{"formula": "InPd7Sb2", "sg": "I4/mmm, tetragonal", "case": "neutral Sb vacancy, 30-atom cell", "xc": "optB88-vdW", "electronic density of states near the Fermi level (within about 0.4 eV) [states/eV per atom]": 0.413}
{"formula": "Mg17Ba2", "sg": "R-3m, rhombohedral", "case": "neutral Mg vacancy (12-fold site), 38-atom cell", "xc": "vdW-DF-cx", "electronic density of states near the Fermi level (within about 0.4 eV) [states/eV per atom]": 0.523}
{"formula": "SrY3Zn4", "sg": "P4/mmm", "case": "neutral Y vacancy (site 2 of 3), 32-atom cell", "xc": "HSE03", "electronic density of states near the Fermi level (within about 0.4 eV) [states/eV per atom]": 0.654}
{"formula": "In3Pt2", "sg": "P-3m1, trigonal", "xc": "HISS", "electronic density of states near the Fermi level (within about 0.4 eV) [states/eV per atom]": 0.183}
{"formula": "Co6Ti7", "sg": "R-3m, rhombohedral", "xc": "GGA-PBEsol", "electronic density of states near the Fermi level (within about 0.4 eV) [states/eV per atom]": 1.113, "Voigt–Reuss–Hill shear modulus [GPa]": 67.86, "Young's modulus (Voigt–Reuss–Hill average) [GPa]": 181.3, "C11 [GPa]": 323.6, "C12 [GPa]": 98.98, "C13 [GPa]": 135.1}
{"formula": "Y2Ge", "sg": "P31m, trigonal", "case": "Al-for-Ge substitution (site 2 of 2), 1 in 9", "xc": "r2SCAN meta-GGA", "electronic density of states near the Fermi level (within about 0.4 eV) [states/eV per atom]": 1.107}
{"formula": "NiO2F", "sg": "C2221", "case": "neutral O interstitial, 32-atom cell", "xc": "r2SCAN+rVV10", "electronic density of states near the Fermi level (within about 0.4 eV) [states/eV per atom]": 0.169, "spin polarization near the Fermi level [%]": 93.54, "total spin magnetic moment of the cell [μB]": 8, "maximum local spin moment [μB]": 1.345}
{"formula": "Al8Au4PtAg3", "sg": "P1, triclinic", "xc": "MS1", "remark": "doubtful", "electronic density of states near the Fermi level (within about 0.4 eV) [states/eV per atom]": 0.218}
{"formula": "Ir2Ta2La", "sg": "I4/mmm, tetragonal", "case": "Ni-for-Ir substitution, 10% Ni", "xc": "r2SCAN meta-GGA", "electronic density of states near the Fermi level (within about 0.4 eV) [states/eV per atom]": 0.627}
{"formula": "Ru2Pt5AgAl7", "sg": "Cm", "xc": "GGA-PBEsol", "remark": "doubtful: the cells may differ in a second way, such as a distortion that only some of them made, so their differences needn't come from the stated change", "electronic density of states near the Fermi level (within about 0.4 eV) [states/eV per atom]": 0.605}
{"formula": "ZrLaBa2O6", "sg": "C2/m, monoclinic", "xc": "WC", "electronic density of states near the Fermi level (within about 0.4 eV) [states/eV per atom]": 0.923}
{"formula": "Nb2SSe3", "sg": "P-6m2, hexagonal", "case": "Ta-for-Nb substitution (site 1 of 3), 1 in 12", "xc": "r2SCAN+D3(BJ)", "electronic density of states near the Fermi level (within about 0.4 eV) [states/eV per atom]": 0.704}
{"formula": "SnCu3", "sg": "P63/mmc, hexagonal", "xc": "rMS-RPBEl", "electronic density of states near the Fermi level (within about 0.4 eV) [states/eV per atom]": 0.263}
{"formula": "Al3Ti", "sg": "I4/mmm, tetragonal", "case": "Ta-for-Al substitution (site 5 of 5), 8.33% Ta", "xc": "r2SCAN meta-GGA", "electronic density of states near the Fermi level (within about 0.4 eV) [states/eV per atom]": 0.414}
{"formula": "AlTi6As2", "sg": "P31m, trigonal", "xc": "HSE06 hybrid DFT", "electronic density of states near the Fermi level (within about 0.4 eV) [states/eV per atom]": 0.342}
{"formula": "Ag7In", "sg": "Fm-3m", "xc": "N12", "electronic density of states near the Fermi level (within about 0.4 eV) [states/eV per atom]": 0.244}
{"formula": "NbTiGe", "sg": "P-62m, hexagonal", "case": "neutral Ge vacancy (6-fold site), 27-atom cell", "xc": "HSE06 hybrid DFT", "electronic density of states near the Fermi level (within about 0.4 eV) [states/eV per atom]": 0.323}
{"formula": "Rh2Mg2Sr", "sg": "P4/mbm, tetragonal", "case": "neutral Sr on the Mg site, 30-atom cell", "xc": "SOGGA", "electronic density of states near the Fermi level (within about 0.4 eV) [states/eV per atom]": 0.475}
{"formula": "Cu2Ag3", "sg": "P4mm, tetragonal", "xc": "DFT-LDA", "electronic density of states near the Fermi level (within about 0.4 eV) [states/eV per atom]": 0.278}
{"formula": "Sr2CuNi3Sb4", "sg": "P-4m2", "case": "neutral Ni vacancy (5-fold site), 30-atom cell", "xc": "r2SCAN+rVV10", "electronic density of states near the Fermi level (within about 0.4 eV) [states/eV per atom]": 0.470}
{"formula": "AlGaLa", "sg": "P63/mmc, hexagonal", "case": "Si-for-Al substitution, 1 in 8", "xc": "HSE12s", "electronic density of states near the Fermi level (within about 0.4 eV) [states/eV per atom]": 0.436}
{"formula": "Pt3TeSSe4", "sg": "P3m1, trigonal", "case": "Bi-for-Se substitution (site 4 of 4), 1 in 16", "xc": "OFR2", "electronic density of states near the Fermi level (within about 0.4 eV) [states/eV per atom]": 0.283}
{"formula": "Bi5S8", "sg": "F-43m, cubic", "xc": "r2SCAN meta-GGA", "electronic density of states near the Fermi level (within about 0.4 eV) [states/eV per atom]": 0.295}
{"formula": "Ag4PdSr", "sg": "F-43m, cubic", "case": "neutral Ag on the Pd site, 24-atom cell", "xc": "r2SCAN meta-GGA", "electronic density of states near the Fermi level (within about 0.4 eV) [states/eV per atom]": 0.283}
{"formula": "Cu3AsS4", "sg": "I-42m", "case": "Ir substituting for As, 1 in 4", "xc": "HSE06 hybrid DFT", "electronic density of states near the Fermi level (within about 0.4 eV) [states/eV per atom]": 0.031}
{"formula": "GaNiMo6", "sg": "Pm-3, cubic", "xc": "GGA-PBEsol", "electronic density of states near the Fermi level (within about 0.4 eV) [states/eV per atom]": 0.774}
{"formula": "Ta4FePt", "sg": "P4/mcc", "xc": "rev-vdW-DF2", "electronic density of states near the Fermi level (within about 0.4 eV) [states/eV per atom]": 0.931}
{"formula": "PdNb2", "sg": "P4/nmm, tetragonal", "case": "Cu-for-Pd substitution, 1 in 8", "xc": "r2SCAN+D3(BJ)-ATM", "electronic density of states near the Fermi level (within about 0.4 eV) [states/eV per atom]": 0.789}
{"formula": "Mn2Al3Ga3", "sg": "C222", "xc": "GGA-PBEsol", "electronic density of states near the Fermi level (within about 0.4 eV) [states/eV per atom]": 0.433, "spin polarization near the Fermi level [%]": 16.66, "Voigt–Reuss–Hill shear modulus [GPa]": 65.24, "Young's modulus (Voigt–Reuss–Hill average) [GPa]": 164.9, "maximum zone-centre vibrational frequency of the computational cell [cm^-1]": 409.8, "maximum local spin moment [μB]": 1.960}
{"formula": "Hf6C", "sg": "P-31m, trigonal", "case": "neutral Hf vacancy, 28-atom cell", "xc": "GGA-PBEsol", "electronic density of states near the Fermi level (within about 0.4 eV) [states/eV per atom]": 0.893}
{"formula": "ScAg2Al3", "sg": "P6/mmm", "xc": "DFT-LDA", "electronic density of states near the Fermi level (within about 0.4 eV) [states/eV per atom]": 0.340}
{"formula": "Cu2AgNi", "sg": "P4/mmm, tetragonal", "case": "neutral Ni on the Cu site, 32-atom cell", "xc": "MS0", "electronic density of states near the Fermi level (within about 0.4 eV) [states/eV per atom]": 0.762}